Simulation summary

1. Mn2Rh3P (space group P-3m1): vdW-DF-C09 net magnetic moment 1.55 μB/atom
2. copper thiochromite (CuCr2S4) (space group P2/m): PBEsol net magnetic moment 0.72 μB/atom; vs experimental value: CuCr2S4 (normal spinel, Fd-3m): saturation moment per atom = 0.654 μB
3. HfVO4 (space group C2/m), (001) in-plane biaxial strain of +1.6%: mBEEF net magnetic moment 0.17 μB/atom
4. KSmO2 (space group R-3m), +0.75% uniaxial strain along [11-20]: PBEsol net magnetic moment 1.25 μB/atom
5. Rb2LiCrI6 (space group P-3m1), -2.25% biaxial strain in (0001), no Poisson relaxation: MS0 net magnetic moment 0.30 μB/atom
6. Eu2SnSeTe2 (space group Immm): r2SCAN net magnetic moment 2.32 μB/atom
7. Co3Ga (space group Fm-3m): LDA net magnetic moment 0.97 μB/atom
8. CrAsS4, 2D form, constrained to the CrPS4 lattice: LDA net magnetic moment 0.49 μB/atom
9. IrCo2 (space group P-3m1), (0001) in-plane biaxial strain of +0.8%: PBEsol net magnetic moment 0.00 μB/atom
10. Ti4NbCo5 (space group P4/mmm), at 4 GPa: PBEsol (remark: doubtful) net magnetic moment 0.17 μB/atom
11. Mn2CoMg (space group F-43m): MVS (remark: not the ground state) net magnetic moment 2.07 μB/atom
12. CrCo2Ge (space group Fm-3m), (110) in-plane biaxial strain of -1.5%: PBEsol net magnetic moment 1.00 μB/atom
13. CrMn2Pd (space group Fm-3m), on the lattice of CrMn2Ni: r2SCAN (remark: doubtful) net magnetic moment 1.27 μB/atom
14. Ni7Hg (space group Fm-3m): PBEsol+SOC (remark: doubtful) net magnetic moment 0.39 μB/atom
15. FeIr6Cu (space group P4/mmm), -3.6% uniaxial strain along [110]: SOGGA net magnetic moment 0.00 μB/atom
16. HfCo2NiGe2 (space group P-4m2), constrained to the HfPd2NiGe2 lattice: r2SCAN net magnetic moment 0.44 μB/atom